## 3R-copper indium oxide, -1.5% strain along the [1-100] axis, no transverse cell relaxation
PBEsol results
strain-induced change in total energy: 1.984 meV atom⁻¹
uniaxial stress (+ tensile, − compressive): -2.732 GPa